compound	space group	functional	drain-induced barrier lowering of the n-type transistor [mV/V]	mobility of electrons along the channel [cm²/(V s)]	rate at which polar phonons scatter the channel's electrons [per ps]	subthreshold swing of the n-type transistor [mV per decade]
orthorhombic strontium metavanadate	Pnma, no. 62	HSE06	78	2.5	181.9	76